Computed values

B2AsP in R3m by r2SCAN+rVV10 => volume 13 Å³ per atom
PbLu15W7ReO48 in P1 by r2SCANh => volume 12 Å³ per atom
La3Co in Pnma by r2SCAN meta-GGA => volume 30 Å³ per atom
Cu17AuIn9Ga9O36 in P3m1 by r2SCANh => volume 12 Å³ per atom